Relaxed structures from a DFT study of an O vacancy near the interface of orthorhombic HfO2(100) on amorphous SiO2

They can include metastable forms and reference structures, such as a clean host or a free molecule. Learned potentials proposed many of the starting structures, and made any amorphous part.

A periodic cell (Hf50O173Si37, charge +1, net moment 1 μB), relaxed in HSE06:
260
Lattice="11.2608 0 0 0.0512 11.2991 0 0 0 25.829" pbc="T T T"
O 11.157 10.229 0.038
O 6.713 1.086 0.132
O 2.865 6.013 0.141
O 4.933 7.657 0.22
O 9.272 1.914 0.292
O 0.337 6.764 0.307
O 7.237 8.854 0.266
O 4.872 4.16 0.413
O 2.441 10.921 0.384
Hf 2.397 1.839 0.937
Hf 9.073 4.117 0.941
Hf 1.088 4.959 0.931
Hf 3.543 9.291 1.059
Hf 11.245 8.572 1.175
Hf 6.8 10.697 1.243
Hf 5.883 2.8 1.335
Hf 4.611 5.883 1.272
Hf 10.422 0.613 1.425
Hf 8.191 7.385 1.39
O 8.751 10.717 1.748
O 4.219 1.622 1.784
O 10.861 3.721 1.851
O 6.545 6.2 1.873
O 1.848 8.44 1.885
O 7.664 3.338 2.409
O 2.011 3.405 2.428
O 5.31 10.074 2.393
O 0.934 1.108 2.452
O 9.878 7.917 2.542
O 3.205 5.583 2.644
O 8.847 5.604 2.581
O 4.145 7.898 2.643
O 6.464 1.032 2.704
O 10.993 10.199 2.667
O 0.713 6.146 2.948
O 5.288 4.012 3.026
O 7.474 8.645 2.986
O 3.012 10.706 3.032
O 9.767 1.637 3.107
Hf 4.592 0.531 3.582
Hf 0.258 2.854 3.598
Hf 7.022 5.112 3.627
Hf 2.404 7.312 3.593
Hf 9.227 9.674 3.689
Hf 5.626 8.576 3.947
Hf 7.92 1.822 3.994
Hf 3.416 4.076 3.995
Hf 10.258 6.297 4.006
Hf 1.257 10.852 3.968
O 3.482 1.983 4.465
O 10.306 4.242 4.528
O 5.806 6.519 4.484
O 1.253 8.77 4.505
O 8.058 11.075 4.51
O 0.509 1.306 5.031
O 7.276 3.573 5.042
O 9.529 8.094 5.037
O 5.04 10.337 5.008
O 2.737 5.825 5.099
O 1.664 3.563 5.209
O 8.428 5.825 5.212
O 10.67 10.36 5.239
O 6.142 1.317 5.28
O 3.934 8.07 5.255
O 9.125 2.041 5.749
O 4.654 4.273 5.716
O 0.162 6.535 5.734
O 6.916 8.816 5.676
O 2.445 11.068 5.728
Hf 2.299 1.817 6.246
Hf 0.064 8.626 6.24
Hf 6.813 10.874 6.245
Hf 9.069 4.09 6.265
Hf 4.549 6.337 6.252
Hf 10.322 0.642 6.581
Hf 5.849 2.885 6.62
Hf 1.357 5.144 6.638
Hf 8.066 7.425 6.57
Hf 3.63 9.66 6.595
O 6.384 6.235 7.13
O 1.906 8.527 7.122
O 8.638 10.81 7.122
O 4.101 1.791 7.195
O 10.883 3.996 7.196
O 0.832 1.171 7.622
O 9.842 7.973 7.613
O 5.38 10.232 7.63
O 7.615 3.454 7.695
O 3.138 5.671 7.661
O 8.748 5.69 7.839
O 10.992 10.213 7.806
O 6.483 1.192 7.897
O 1.986 3.404 7.883
O 4.249 7.981 7.879
O 7.471 8.535 8.336
O 9.743 1.764 8.409
O 5.28 3.959 8.417
O 0.767 6.28 8.369
O 3.046 10.793 8.373
Hf 2.478 7.459 8.845
Hf 9.149 9.752 8.848
Hf 4.72 0.633 8.912
Hf 0.198 2.87 8.892
Hf 6.925 5.232 8.892
Hf 10.141 6.503 9.146
Hf 1.197 10.85 9.147
Hf 7.89 1.913 9.28
Hf 3.47 3.982 9.269
Hf 5.666 8.677 9.31
O 1.194 8.802 9.639
O 5.649 6.579 9.734
O 8.071 11.196 9.805
O 10.52 4.456 9.943
O 3.512 1.924 9.973
O 0.565 1.272 10.207
O 2.748 5.801 10.174
O 9.514 8.204 10.203
O 5.127 10.45 10.233
O 10.607 10.437 10.347
O 7.324 3.724 10.372
O 8.424 5.957 10.385
O 1.668 3.476 10.493
O 6.169 1.49 10.557
O 3.858 8.172 10.619
O 11.237 6.7 10.994
O 6.942 8.899 10.992
O 9.191 2.259 11.072
O 4.607 4.276 11.06
O 2.178 10.865 11.119
Hf 1.131 5.198 11.368
Hf 0.088 8.754 11.407
Hf 9.055 4.278 11.472
Hf 4.405 6.353 11.461
Hf 2.183 1.582 11.563
Hf 6.75 10.929 11.605
Hf 10.125 0.56 11.703
Hf 8.171 7.537 11.853
Hf 5.98 3.013 12.015
O 6.36 6.234 12.142
O 1.741 8.375 12.308
Hf 3.279 9.581 12.325
O 8.507 11.142 12.428
O 10.957 4.097 12.509
O 2.435 5.848 12.771
O 9.814 8.319 12.83
O 3.443 0.774 12.963
O 6.085 1.195 13.029
O 8.825 5.778 12.974
O 10.981 10.46 13.005
O 5.224 10.252 13.065
O 7.592 3.72 13.16
O 1.971 3.178 13.292
O 4.537 7.376 13.301
O 4.614 3.226 13.463
Si 6.079 7.003 13.608
O 7.218 8.105 13.58
Si 4.836 0.414 13.749
Si 0.469 3.688 13.867
Si 10.271 9.373 14.006
Si 7.909 5.046 14.129
Si 3.316 3.402 14.331
O 2.772 9.704 14.267
Si 2.212 5.908 14.418
O 11.014 2.491 14.614
O 0.785 5.088 14.609
O 6.541 5.796 14.622
O 0.249 8.718 14.787
O 3.306 4.874 14.986
O 9.119 9.639 15.105
O 2.282 7.266 15.223
Si 1.815 8.828 15.201
O 4.819 0.625 15.369
O 8.836 4.91 15.443
O 2.937 2.324 15.469
O 0.363 0.255 15.932
Si 11.027 1.74 16.06
Si 4.165 1.76 16.36
O 9.431 7.348 16.393
O 9.479 1.603 16.476
O 5.11 3.08 16.516
Si 9.126 8.938 16.587
Si 9.404 5.769 16.721
O 1.721 9.446 16.716
O 0.564 2.696 17.094
O 10.813 5.09 17.129
Si 0.514 10.442 17.133
O 7.518 3.064 17.325
O 7.705 9.13 17.383
O 10.357 9.662 17.367
Si 6.05 3.539 17.75
Si 8.725 2.136 17.797
O 3.712 1.333 17.857
Si 11.106 3.791 18.059
O 8.569 5.538 18.059
O 6.056 5.11 18.154
O 0.742 0.035 18.46
O 8.161 0.877 18.611
O 9.785 3.034 18.634
Si 7.028 8.885 18.862
O 5.582 2.687 19.034
Si 7.3 5.783 18.989
O 5.421 9.02 19.162
Si 4.267 1.804 19.331
O 0.756 4.216 19.297
O 7.281 7.354 19.254
O 1.263 6.815 19.632
O 0.612 9.316 19.936
O 7.748 9.915 19.874
Si 0.334 10.887 19.947
Si 8.44 0.039 19.958
O 4.71 0.498 20.139
O 10.046 11.126 20.178
Si 1.181 5.358 20.333
O 3.309 2.635 20.355
O 7.468 5.054 20.413
O 3.079 8.617 20.403
Si 1.535 8.155 20.503
Si 4.675 8.731 20.593
O 2.652 5.071 20.896
O 1.044 0.396 21.099
O 7.949 0.915 21.194
O 5.094 4.328 21.188
O 5.221 7.394 21.328
Si 3.583 3.876 21.398
O 0.197 5.446 21.624
Si 4.692 0.139 21.72
Si 6.587 4.601 21.688
O 5.032 9.864 21.698
O 0.988 7.902 22.01
O 7.221 3.245 22.263
O 3.278 0.429 22.382
Si 7.24 1.65 22.403
Si 1.703 0.639 22.536
O 5.763 1.018 22.546
O 6.496 5.741 22.837
Si 0.429 6.578 22.771
Si 5.474 6.999 22.877
O 3.372 3.646 22.994
O 1.391 2.114 23.126
O 4.088 6.691 23.632
O 10.339 6.716 23.64
O 1.232 10.87 23.649
O 6.184 8.199 23.73
O 8.105 1.388 23.753
O 1.608 6.229 23.806
Si 2.508 2.834 24.098
Si 2.812 6.954 24.622
O 3.31 1.738 24.95
O 2.649 8.477 25.138
Si 7.912 1.921 25.238
Si 10.141 6.423 25.235
Si 5.871 8.679 25.217
Si 1.141 11.066 25.229
O 1.867 3.57 25.461
O 10.633 4.779 25.5
O 7.419 3.418 25.6
O 5.199 10.103 25.603
O 0.583 1.231 25.755
O 8.6 5.885 25.804
O 9.643 7.97 25.821

A periodic cell (Hf50O173Si37), relaxed in HSE06:
260
Lattice="11.2608 0 0 0.0512 11.2991 0 0 0 25.829" pbc="T T T"
O 9.65 7.974 0.011
O 11.17 10.226 0.049
O 6.718 1.079 0.151
O 2.876 6.011 0.169
O 4.941 7.645 0.225
O 9.276 1.912 0.297
O 0.343 6.768 0.328
O 7.242 8.85 0.264
O 4.873 4.153 0.43
O 2.453 10.921 0.397
Hf 2.402 1.843 0.951
Hf 9.078 4.12 0.959
Hf 1.092 4.961 0.961
Hf 3.549 9.289 1.083
Hf 11.252 8.575 1.197
Hf 4.621 5.877 1.298
Hf 6.808 10.688 1.264
Hf 10.425 0.615 1.443
Hf 5.885 2.797 1.36
Hf 8.196 7.386 1.404
O 4.223 1.615 1.794
O 8.759 10.716 1.756
O 10.866 3.708 1.859
O 6.556 6.197 1.885
O 1.855 8.436 1.899
O 7.671 3.331 2.427
O 2.015 3.401 2.436
O 5.311 10.067 2.404
O 0.943 1.102 2.464
O 8.856 5.599 2.581
O 4.152 7.888 2.647
O 9.883 7.913 2.557
O 6.465 1.024 2.723
O 3.212 5.577 2.667
O 10.996 10.198 2.681
O 5.294 4.01 3.035
O 0.721 6.132 2.95
O 7.477 8.655 2.984
O 3.016 10.694 3.043
O 9.771 1.63 3.121
Hf 4.593 0.523 3.605
Hf 0.263 2.846 3.618
Hf 7.033 5.106 3.647
Hf 2.415 7.308 3.615
Hf 9.239 9.668 3.713
Hf 7.921 1.816 4.021
Hf 3.421 4.067 4.018
Hf 10.266 6.288 4.019
Hf 5.633 8.571 3.964
Hf 1.26 10.845 3.99
O 3.487 1.975 4.475
O 10.305 4.232 4.529
O 5.807 6.514 4.484
O 1.25 8.761 4.509
O 8.068 11.067 4.529
O 0.511 1.299 5.045
O 9.533 8.086 5.048
O 5.046 10.33 5.023
O 7.278 3.567 5.056
O 2.74 5.817 5.119
O 1.672 3.549 5.215
O 8.437 5.816 5.205
O 3.93 8.064 5.245
O 6.156 1.307 5.303
O 10.676 10.351 5.26
O 4.657 4.265 5.719
O 0.17 6.523 5.728
O 6.923 8.806 5.68
O 2.448 11.06 5.735
O 9.127 2.029 5.765
Hf 2.293 1.807 6.276
Hf 9.069 4.082 6.286
Hf 4.556 6.336 6.266
Hf 0.071 8.61 6.264
Hf 6.827 10.864 6.268
Hf 10.323 0.639 6.619
Hf 8.084 7.412 6.588
Hf 3.63 9.65 6.61
Hf 5.836 2.881 6.652
Hf 1.356 5.128 6.652
O 6.398 6.22 7.11
O 1.912 8.527 7.128
O 4.11 1.749 7.19
O 10.898 3.969 7.177
O 8.643 10.796 7.158
O 0.836 1.151 7.637
O 9.86 7.944 7.628
O 5.389 10.218 7.646
O 7.609 3.439 7.705
O 3.146 5.654 7.685
O 8.746 5.678 7.822
O 4.261 7.959 7.845
O 10.994 10.191 7.821
O 6.498 1.168 7.929
O 1.988 3.391 7.905
O 0.768 6.256 8.341
O 7.495 8.535 8.328
O 9.749 1.748 8.431
O 5.243 3.957 8.41
O 3.058 10.786 8.38
Hf 4.736 0.634 8.924
Hf 0.189 2.889 8.937
Hf 6.919 5.215 8.897
Hf 2.498 7.42 8.868
Hf 9.179 9.712 8.873
Hf 10.17 6.414 9.169
Hf 1.208 10.81 9.164
Hf 7.899 1.925 9.322
Hf 3.417 4.067 9.316
Hf 5.676 8.677 9.29
O 1.204 8.755 9.639
O 5.664 6.587 9.678
O 10.293 4.354 9.822
O 8.187 11.216 9.896
O 3.534 1.956 9.979
O 0.585 1.246 10.207
O 2.717 5.832 10.233
O 9.574 8.148 10.213
O 5.141 10.447 10.245
O 7.275 3.716 10.38
O 8.385 5.969 10.38
O 10.653 10.361 10.368
O 3.871 8.192 10.525
O 6.154 1.473 10.575
O 1.62 3.532 10.558
O 6.985 8.929 10.945
O 4.636 4.312 11.023
O 11.281 6.57 11.009
O 9.092 2.209 11.125
O 2.223 10.833 11.097
Hf 4.421 6.404 11.432
Hf 0.151 8.652 11.418
Hf 2.235 1.573 11.464
Hf 9.003 4.272 11.476
Hf 6.738 10.941 11.623
Hf 10.009 0.47 11.689
Hf 1.179 5.208 11.83
Hf 8.217 7.56 11.832
Hf 5.885 3.051 12.056
O 6.357 6.363 12.13
O 1.833 8.284 12.294
Hf 3.357 9.543 12.33
O 10.809 3.912 12.453
O 8.474 11.069 12.525
O 2.966 5.763 12.79
O 9.874 8.294 12.843
O 3.47 0.818 12.909
O 8.775 5.809 12.964
O 11.018 10.445 12.989
O 6.087 1.264 13.065
O 1.845 3.088 13.149
O 5.255 10.318 13.078
Si 0.167 2.569 13.18
O 7.44 3.817 13.178
O 4.592 7.709 13.158
O 4.446 3.306 13.486
Si 6.083 7.212 13.548
O 7.284 8.24 13.538
Si 4.83 0.475 13.749
O 0.754 5.822 13.72
Si 10.345 9.354 14.008
Si 7.799 5.153 14.11
O 2.778 9.795 14.227
Si 3.071 3.387 14.296
Si 2.231 6.048 14.28
O 6.457 5.987 14.585
O 11.023 2.51 14.722
O 0.335 8.718 14.79
O 2.792 4.761 15.089
O 9.209 9.644 15.123
O 2.51 7.343 15.178
Si 1.905 8.853 15.182
O 4.809 0.67 15.369
O 2.834 2.244 15.419
O 8.673 4.973 15.449
O 0.387 0.237 15.982
Si 11.026 1.715 16.116
Si 4.097 1.804 16.32
O 9.468 7.351 16.388
O 9.471 1.542 16.533
O 5.005 3.155 16.483
Si 9.194 8.939 16.598
Si 9.382 5.769 16.679
O 1.812 9.442 16.709
O 10.783 5.024 17.001
O 0.535 2.629 17.208
O 7.453 3.058 17.231
Si 0.593 10.409 17.152
O 7.768 9.147 17.393
O 10.439 9.621 17.399
Si 6.005 3.581 17.681
O 3.684 1.37 17.832
Si 8.655 2.155 17.777
Si 11.045 3.797 18.039
O 6.076 5.153 18.087
O 8.61 5.569 18.069
O 0.934 11.244 18.5
O 8.022 0.955 18.638
O 9.691 3.087 18.612
Si 7.054 8.905 18.857
O 5.539 2.761 18.99
Si 7.309 5.801 18.956
O 5.441 9.048 19.151
Si 4.248 1.847 19.294
O 0.653 4.295 19.284
O 7.281 7.37 19.251
O 1.24 6.866 19.656
Si 8.417 0.088 19.935
O 7.771 9.937 19.875
Si 0.327 10.906 19.957
O 10.044 11.251 20.011
O 4.721 0.552 20.109
O 0.514 9.328 20.094
O 3.283 2.652 20.336
Si 1.138 5.396 20.329
O 7.435 5.058 20.378
O 3.06 8.687 20.362
Si 1.529 8.19 20.546
Si 4.663 8.771 20.568
O 2.612 5.074 20.872
O 0.975 0.436 21.135
O 7.98 0.899 21.237
O 5.06 4.347 21.182
O 5.174 7.431 21.323
Si 3.549 3.888 21.386
O 0.181 5.476 21.64
Si 4.68 0.183 21.687
Si 6.562 4.617 21.659
O 5.023 9.908 21.668
O 1.083 7.884 22.075
O 7.208 3.263 22.232
O 3.258 0.464 22.338
Si 7.234 1.67 22.403
Si 1.686 0.661 22.548
O 5.75 1.051 22.526
O 6.483 5.768 22.798
Si 0.456 6.574 22.808
Si 5.452 7.019 22.865
O 3.345 3.655 22.983
O 1.372 2.129 23.151
O 4.079 6.686 23.634
O 10.36 6.736 23.664
O 6.162 8.214 23.725
O 1.253 10.878 23.663
O 8.085 1.42 23.762
O 1.613 6.185 23.851
Si 2.501 2.846 24.111
Si 2.817 6.943 24.646
O 3.308 1.744 24.949
O 2.651 8.468 25.151
Si 5.869 8.677 25.225
Si 1.153 11.066 25.246
Si 7.908 1.925 25.258
Si 10.15 6.429 25.256
O 1.872 3.575 25.479
O 10.638 4.784 25.519
O 7.417 3.421 25.624
O 5.199 10.098 25.619
O 0.59 1.231 25.768
O 8.605 5.889 25.81

A periodic cell (Hf50O173Si37, charge -1, net moment 1 μB), relaxed in HSE06:
260
Lattice="11.2608 0 0 0.0512 11.2991 0 0 0 25.829" pbc="T T T"
O 9.647 7.963 0.011
O 11.168 10.211 0.046
O 6.717 1.062 0.134
O 2.877 6.003 0.156
O 4.937 7.635 0.231
O 9.275 1.884 0.266
O 0.345 6.762 0.321
O 7.238 8.845 0.27
O 4.883 4.151 0.408
O 2.448 10.915 0.397
Hf 9.072 4.106 0.948
Hf 2.394 1.832 0.957
Hf 1.093 4.956 0.971
Hf 3.546 9.292 1.109
Hf 11.247 8.564 1.202
Hf 5.879 2.787 1.343
Hf 4.616 5.863 1.301
Hf 6.804 10.683 1.272
Hf 10.416 0.604 1.442
Hf 8.191 7.374 1.407
O 4.219 1.608 1.79
O 10.86 3.69 1.844
O 8.754 10.706 1.753
O 6.552 6.19 1.876
O 1.849 8.425 1.898
O 7.66 3.319 2.406
O 2.004 3.387 2.425
O 5.306 10.052 2.408
O 0.935 1.089 2.46
O 3.184 5.562 2.647
O 8.849 5.586 2.57
O 9.877 7.902 2.559
O 6.457 1.014 2.713
O 4.142 7.874 2.655
O 10.986 10.188 2.68
O 0.706 6.119 2.941
O 5.28 4.015 3.008
O 7.472 8.64 2.985
O 3.01 10.681 3.03
O 9.758 1.621 3.107
Hf 4.59 0.512 3.613
Hf 0.251 2.835 3.617
Hf 7.026 5.096 3.643
Hf 2.406 7.295 3.623
Hf 9.233 9.655 3.725
Hf 7.913 1.802 4.022
Hf 3.411 4.057 4.011
Hf 10.254 6.276 4.023
Hf 5.628 8.557 3.976
Hf 1.253 10.833 3.995
O 3.476 1.967 4.46
O 10.287 4.219 4.513
O 5.796 6.498 4.474
O 1.243 8.751 4.505
O 8.057 11.054 4.527
O 0.498 1.287 5.037
O 7.263 3.553 5.04
O 5.034 10.317 5.022
O 2.734 5.803 5.105
O 9.522 8.074 5.053
O 1.657 3.541 5.189
O 8.427 5.804 5.199
O 6.144 1.292 5.29
O 3.922 8.05 5.25
O 10.669 10.336 5.26
O 4.647 4.25 5.704
O 0.165 6.513 5.717
O 6.915 8.792 5.679
O 2.439 11.046 5.726
O 9.116 2.014 5.752
Hf 2.274 1.802 6.276
Hf 9.057 4.068 6.288
Hf 4.542 6.322 6.275
Hf 0.066 8.6 6.277
Hf 6.807 10.851 6.281
Hf 10.309 0.624 6.633
Hf 8.078 7.4 6.6
Hf 3.608 9.637 6.628
Hf 5.815 2.864 6.651
Hf 1.347 5.114 6.651
O 6.385 6.215 7.102
O 1.901 8.496 7.128
O 4.099 1.724 7.166
O 10.887 3.958 7.151
O 8.632 10.772 7.162
O 0.824 1.141 7.63
O 9.859 7.927 7.635
O 5.371 10.195 7.639
O 7.592 3.423 7.689
O 3.132 5.642 7.671
O 8.732 5.667 7.814
O 11 10.18 7.827
O 6.472 1.143 7.918
O 1.985 3.376 7.857
O 4.243 7.938 7.853
O 0.757 6.23 8.338
O 7.488 8.522 8.329
O 9.719 1.723 8.406
O 5.228 3.943 8.394
O 3.034 10.769 8.379
Hf 4.691 0.642 8.94
Hf 0.186 2.864 8.928
Hf 6.907 5.201 8.897
Hf 2.487 7.388 8.889
Hf 9.195 9.687 8.875
Hf 10.169 6.367 9.193
Hf 1.202 10.815 9.226
Hf 7.871 1.915 9.312
Hf 3.399 4.035 9.325
Hf 5.662 8.653 9.287
O 5.655 6.567 9.678
O 1.214 8.735 9.662
O 10.221 4.306 9.773
O 3.482 1.967 9.942
O 8.21 11.199 9.93
O 0.554 1.246 10.202
O 2.729 5.807 10.235
O 9.556 8.112 10.217
O 5.111 10.422 10.221
O 7.242 3.711 10.366
O 8.364 5.95 10.382
O 10.652 10.312 10.364
O 1.552 3.548 10.463
O 3.856 8.17 10.545
O 6.116 1.445 10.551
O 6.942 8.895 10.946
O 4.611 4.278 11.038
O 11.276 6.496 11.023
O 9.002 2.18 11.085
O 2.236 10.856 11.139
Hf 4.415 6.381 11.447
Hf 0.12 8.598 11.423
Hf 2.167 1.661 11.546
Hf 8.994 4.247 11.469
Hf 6.657 10.914 11.613
Hf 9.827 0.395 11.672
Hf 8.196 7.538 11.837
Hf 1.2 5.11 11.912
Hf 5.907 3.051 12.077
O 6.354 6.319 12.147
O 1.788 8.292 12.338
Hf 3.308 9.528 12.328
O 10.791 3.825 12.415
O 8.369 10.927 12.557
O 2.937 5.875 12.793
O 3.487 0.957 12.932
O 2.156 3.314 12.947
O 9.859 8.248 12.86
O 8.791 5.798 12.96
O 10.958 10.419 12.958
O 6.1 1.247 13.055
Si 11.116 2.322 13.075
O 5.183 10.34 13.069
O 7.502 3.791 13.177
O 4.607 7.694 13.183
O 7.277 8.211 13.545
O 4.674 3.433 13.603
Si 6.085 7.173 13.565
Si 4.813 0.511 13.749
O 0.747 5.792 13.778
Si 10.308 9.349 13.997
Si 7.835 5.131 14.114
Si 3.188 3.498 14.219
O 2.743 9.839 14.234
Si 2.226 6.093 14.304
O 6.496 5.959 14.604
O 0.041 2.544 14.662
O 0.298 8.763 14.82
O 2.903 4.848 15.077
O 9.167 9.634 15.113
O 2.471 7.396 15.205
Si 1.871 8.904 15.198
O 2.902 2.35 15.349
O 4.815 0.698 15.374
O 8.716 4.964 15.457
O 0.393 0.265 15.977
Si 11.139 1.788 16.053
Si 4.11 1.869 16.288
O 9.555 1.71 16.414
O 9.475 7.355 16.407
O 5.067 3.174 16.514
Si 9.175 8.941 16.586
Si 9.412 5.77 16.687
O 1.776 9.482 16.737
O 10.824 5.052 17.021
O 0.631 2.67 17.187
Si 0.548 10.45 17.154
O 7.505 3.054 17.296
O 7.744 9.134 17.378
O 10.394 9.66 17.396
Si 8.761 2.173 17.732
Si 6.05 3.565 17.725
O 3.658 1.437 17.802
Si 11.123 3.81 18.03
O 8.64 5.562 18.081
O 6.109 5.134 18.15
O 0.772 0.018 18.502
O 8.232 0.885 18.54
O 9.782 3.081 18.611
Si 7.055 8.9 18.847
O 5.572 2.715 19.016
Si 7.352 5.802 18.984
O 5.442 9.016 19.14
Si 4.233 1.852 19.275
O 0.726 4.293 19.286
O 7.321 7.376 19.266
O 1.284 6.861 19.657
Si 8.447 0.086 19.917
O 7.742 9.966 19.852
O 0.583 9.331 20.025
Si 0.327 10.905 19.978
O 4.64 0.521 20.073
O 10.04 11.158 20.206
O 3.306 2.674 20.343
Si 1.179 5.397 20.338
O 7.485 5.082 20.419
O 3.088 8.676 20.401
Si 1.554 8.189 20.541
Si 4.691 8.763 20.573
O 2.645 5.091 20.911
O 1.026 0.429 21.127
O 7.928 0.993 21.128
O 5.095 4.359 21.192
O 5.209 7.43 21.332
Si 3.584 3.897 21.402
O 0.197 5.481 21.632
O 5.073 9.915 21.65
Si 4.676 0.18 21.657
Si 6.591 4.638 21.684
O 1.049 7.907 22.057
O 7.23 3.29 22.274
O 3.276 0.426 22.366
Si 7.23 1.691 22.368
O 5.739 1.087 22.464
Si 1.706 0.651 22.555
O 6.499 5.782 22.829
Si 0.452 6.585 22.8
Si 5.463 7.027 22.881
O 3.379 3.648 22.997
O 1.4 2.126 23.145
O 4.083 6.694 23.631
O 8.067 1.383 23.727
O 10.357 6.729 23.659
O 6.16 8.23 23.735
O 1.246 10.874 23.663
O 1.62 6.208 23.832
Si 2.521 2.842 24.119
Si 2.821 6.95 24.648
O 3.319 1.736 24.956
Si 7.906 1.901 25.23
O 2.655 8.472 25.154
Si 5.861 8.675 25.241
Si 1.148 11.056 25.248
Si 10.15 6.419 25.255
O 1.877 3.569 25.477
O 10.64 4.778 25.514
O 7.422 3.4 25.595
O 5.19 10.094 25.633
O 0.587 1.221 25.763
O 8.603 5.878 25.803
